First-principles data

At the MACE-MPA-0 (machine-learned potential) level, Bi4O4TeS (Cmmm) shows a transverse sound velocity v_t of the polycrystalline aggregate of 1.501 km s⁻¹ and a Debye temperature from elastic wave velocities of 188.6 K.